The reaction O-H* + InMe3 → O-InMe2* + CH4 (InMe3 = trimethylindium) at a full inhibitor layer of (dimethylamino)trimethylsilane (bound by SiMe3(NMe2) + H* → SiC3H9* + C2H7N; 2.8 per nm²) on amorphous SiO2 with 4.1 OH per nm² (1.45 nm² cell, gas at 10 Pa) was studied in transition-state theory on rev-vdW-DF2//r2SCAN+rVV10 (remark: not checked against measurements; one patch of a glass that a learned potential made; the slab has a lower form; with estimated vibrations), where its Arrhenius activation energy of the reaction from the adsorbed state (250 °C) equals 1.24 eV, its log10 of the rate constant of the reaction from the adsorbed state in s⁻¹ (250 °C) equals -2.4, its log10 of the reverse rate constant in s⁻¹ (250 °C) equals -3.4 and its log10 of the reaction probability per collision (250 °C) equals -15.7.
Within transition-state theory on r2SCAN+rVV10, the reaction O-H* + Hf(NMe2)4 → O-Hf(NMe2)3* + HNMe2 (Hf(NMe2)4 = tetrakis(dimethylamido)hafnium) at a full inhibitor layer of 2,2,6,6-tetramethyl-3,5-heptanedione (enol) (bound by Hthd + OH* → C11H19O2* + H2O; 1.7 per nm²) on amorphous HfO2 with 6.7 OH per nm² (1.19 nm² cell, gas at 10 Pa) (remark: not checked against measurements; a surface atom is drawn up, over an unknown barrier; an unconfirmed saddle; one patch of a glass that a learned potential made; with estimated vibrations) is found to have a Arrhenius activation energy of the reaction from the adsorbed state (250 °C) of 1.83 eV, a log10 of the prefactor of the reaction from the adsorbed state in s⁻¹ (250 °C) of 9.9, a log10 of the rate constant of the reaction from the adsorbed state in s⁻¹ (250 °C) of -7.7, a log10 of the reverse rate constant in s⁻¹ (250 °C) of 9.2 and a log10 of the reaction probability per collision (250 °C) of -21.6.
Within transition-state theory on rev-vdW-DF2//r2SCAN+rVV10, the reaction Ru(EtCp)2 → C14H17Ru* + H* (by C-H scission; Ru(EtCp)2 = bis(ethylcyclopentadienyl)ruthenium) at a full inhibitor layer of 1-hexyne (bound by BuCCH → C6H9* + ½ H2; 6.1 per nm²), less one molecule per cell, on bare Cu(111) (1.48 nm² cell, gas at 10 Pa) (remark: not checked against measurements; the inhibitors move aside, over an unknown barrier; with estimated vibrations) is found to have a Arrhenius activation energy of the reaction from the adsorbed state (250 °C) of 2.46 eV, a log10 of the rate constant of the reaction from the adsorbed state in s⁻¹ (250 °C) of -9.8, a log10 of the reverse rate constant in s⁻¹ (250 °C) of 7.0 and a log10 of the reaction probability per collision (250 °C) of -23.1.
Within transition-state theory on optB88-vdW//r2SCAN+rVV10, the reaction [C3H6Cl2Si]H* + RuO4 → [C3H6Cl2Si]ORuO2(OH)* at a full inhibitor layer of trichloro(propyl)silane (bound by Si(nPr)Cl3 + H* → SiC3H7Cl2* + HCl; 2.6 per nm²), less one molecule per cell, on amorphous Si<sub>3</sub>N<sub>4</sub>, surface groups: 4.3 NH<sub>2</sub>/nm² + 4.3 NH/nm² (1.16 nm² cell, gas at 10 Pa) (remark: not checked against measurements; from a constrained structure, not a true saddle; its edge-sharing tetrahedra may be unusually reactive; one patch of a glass that a learned potential made; the slab has a lower form; with estimated vibrations) is found to have a Arrhenius activation energy of the reaction from the adsorbed state (250 °C) of 0.98 eV, a log10 of the rate constant of the reaction from the adsorbed state in s⁻¹ (250 °C) of 1.9, a log10 of the reverse rate constant in s⁻¹ (250 °C) of 0.8 and a log10 of the forward rate per site in s⁻¹, ignoring the reverse reaction (250 °C) of -4.4.
Within transition-state theory on r2SCAN+rVV10, the reaction Ru(EtCp)(dmpd) → C14H19Ru* + H* (by C-H scission; Ru(EtCp)(dmpd) = (2,4-dimethylpentadienyl)(ethylcyclopentadienyl)ruthenium) at a full inhibitor layer of acetylacetone (enol) (bound by Hacac → C5H7O2* + ½ H2; 2.5 per nm²) on clean Ru(0001) surface (1.57 nm² cell, gas at 10 Pa) (remark: not checked against measurements; the inhibitors move aside, over an unknown barrier; with estimated vibrations) is found to have a Arrhenius activation energy of the reaction from the adsorbed state (250 °C) of 1.48 eV, a log10 of the prefactor of the reaction from the adsorbed state in s⁻¹ (250 °C) of 14.0, a log10 of the rate constant of the reaction from the adsorbed state in s⁻¹ (250 °C) of -0.3, a log10 of the reverse rate constant in s⁻¹ (250 °C) of 9.4 and a log10 of the reaction probability per collision (250 °C) of -10.8.
The reaction AlMe2(OiPr) → AlMe(OiPr)* + Me* (AlMe2(OiPr) = isopropoxodimethylaluminium) at a full inhibitor layer of acetic acid (bound by AcOH → C2H3O2* + ½ H2; 7.4 per nm²), less one molecule per cell, on clean W(110) surface (1.48 nm² cell, gas at 10 Pa) was studied in transition-state theory on r2SCAN+rVV10 (remark: not checked against measurements; from a constrained structure, not a true saddle; the inhibitors move aside, over an unknown barrier; with estimated vibrations), where its Arrhenius activation energy of the reaction from the adsorbed state (250 °C) equals 1.20 eV, its log10 of the prefactor of the reaction from the adsorbed state in s⁻¹ (250 °C) equals 10.7, its log10 of the rate constant of the reaction from the adsorbed state in s⁻¹ (250 °C) equals -0.8, its log10 of the reverse rate constant in s⁻¹ (250 °C) equals -3.2 and its log10 of the reaction probability per collision (250 °C) equals -15.1.
The reaction InCp → In* + C5H5* (InCp = (cyclopentadienyl)indium) on bare Mo(110) (1.12 nm² cell, gas at 10 Pa) was studied in transition-state theory on r2SCAN+rVV10 (remark: this method missed its lab check on sticking probabilities; a higher saddle may lie on the way; the adsorbed molecule has a nearly broken bond), where its Arrhenius activation energy of the reaction from the adsorbed state (250 °C) equals 0.14 eV, its log10 of the prefactor of the reaction from the adsorbed state in s⁻¹ (250 °C) equals 12.8 and its log10 of the rate constant of the reaction from the adsorbed state in s⁻¹ (250 °C) equals 11.4.
The reaction O-H* + MoOCl4 → O-MoOCl3* + HCl at a full inhibitor layer of acetylacetone (enol) (bound by Hacac + OH* → C5H7O2* + H2O; 3.6 per nm²), less one molecule per cell, on amorphous Al<sub>2</sub>O<sub>3</sub> with 7.2×10¹⁴ OH/cm² (1.11 nm² cell, gas at 10 Pa) was studied in transition-state theory on rev-vdW-DF2//r2SCAN+rVV10 (remark: not checked against measurements; from a constrained structure, not a true saddle; one patch of a glass that a learned potential made; the slab has a lower form; with estimated vibrations), where its Arrhenius activation energy of the reaction from the adsorbed state (400 °C) equals 0.24 eV, its log10 of the rate constant of the reaction from the adsorbed state in s⁻¹ (400 °C) equals 10.5, its log10 of the reverse rate constant in s⁻¹ (400 °C) equals 9.2 and its log10 of the reaction probability per collision (400 °C) equals -2.2.
Within transition-state theory on r2SCAN+rVV10, the reaction SiMe2(NMe2)2 → C6H17N2Si* + H* (by C-H scission; SiMe2(NMe2)2 = bis(dimethylamino)dimethylsilane) on pristine C54-TiSi<sub>2</sub>(001) (1.57 nm² cell, gas at 10 Pa) (remark: this method missed its lab check on sticking probabilities; the slab has a lower form) is found to have a Arrhenius activation energy of the reaction from the adsorbed state (250 °C) of 0.78 eV, a log10 of the prefactor of the reaction from the adsorbed state in s⁻¹ (250 °C) of 12.0, a log10 of the rate constant of the reaction from the adsorbed state in s⁻¹ (250 °C) of 4.5 and a log10 of the reaction probability per collision (250 °C) of -3.7.
The reaction Ru(EtCp)2 → C14H17Ru* + H* (by C-H scission, on the surface's metal atoms; Ru(EtCp)2 = bis(ethylcyclopentadienyl)ruthenium) at a full inhibitor layer of isopropanol (bound by iPrOH → C3H7O* + ½ H2; 5.0 per nm²), less one molecule per cell, on bare TiN(100) (1.78 nm² cell, gas at 10 Pa) was studied in transition-state theory on optB88-vdW//r2SCAN+rVV10 (remark: not checked against measurements; with estimated vibrations), where its Arrhenius activation energy of the reaction from the adsorbed state (250 °C) equals 2.07 eV, its log10 of the rate constant of the reaction from the adsorbed state in s⁻¹ (250 °C) equals -6.4, its log10 of the reverse rate constant in s⁻¹ (250 °C) equals 4.3 and its log10 of the reaction probability per collision (250 °C) equals -16.3.
Within transition-state theory on r2SCAN+rVV10, the reaction PH2(tBu) → PH(tBu)* + H* (opening one of the surface's Si-Si bonds; PH2(tBu) = (tert-butyl)phosphine) on Si(100) (2×1) reconstructed surface with every dimer atom capped by one H (1.18 nm² cell, gas at 10 Pa) (remark: this method missed its lab check on sticking probabilities) is found to have a Arrhenius activation energy of the reaction from the adsorbed state (250 °C) of 1.10 eV, a log10 of the prefactor of the reaction from the adsorbed state in s⁻¹ (250 °C) of 12.1, a log10 of the rate constant of the reaction from the adsorbed state in s⁻¹ (250 °C) of 1.6, a log10 of the reverse rate constant in s⁻¹ (250 °C) of 0.6 and a log10 of the forward rate per site in s⁻¹, ignoring the reverse reaction (250 °C) of -8.2.
Within transition-state theory on rev-vdW-DF2//r2SCAN+rVV10, the reaction O-H* + MoCl5 → O-MoCl4* + HCl at a full inhibitor layer of bis(dimethylamino)dimethylsilane (bound by SiMe2(NMe2)2 + H* → SiC4H12N* + C2H7N; 3.1 per nm²), less one molecule per cell, on amorphous Ta<sub>2</sub>O<sub>5</sub> with 4.7×10¹⁴ OH/cm² (1.27 nm² cell, gas at 10 Pa) (remark: not checked against measurements; an unconfirmed saddle; one patch of a glass that a learned potential made; other bonds change too; the adsorbed precursor is ionized, so this holds only at about one per cell; the slab has a lower form; with estimated vibrations) is found to have a Arrhenius activation energy of the reaction from the adsorbed state (400 °C) of 0.33 eV and a log10 of the rate constant of the reaction from the adsorbed state in s⁻¹ (400 °C) of 8.9.
Within transition-state theory on r2SCAN+rVV10, the reaction SiH3Me → SiH2Me* + H* (SiH3Me = methylsilane) on bare Ge(100), with buckled dimers (p(2×2)) (1.28 nm² cell, gas at 10 Pa) (remark: this method missed its lab check on sticking probabilities; a lower path may exist) is found to have a Arrhenius activation energy of the reaction from the adsorbed state (250 °C) of 0.58 eV, a log10 of the prefactor of the reaction from the adsorbed state in s⁻¹ (250 °C) of 12.3, a log10 of the rate constant of the reaction from the adsorbed state in s⁻¹ (250 °C) of 6.8, a log10 of the reverse rate constant in s⁻¹ (250 °C) of -3.6 and a log10 of the forward rate per site in s⁻¹, ignoring the reverse reaction (250 °C) of 0.1.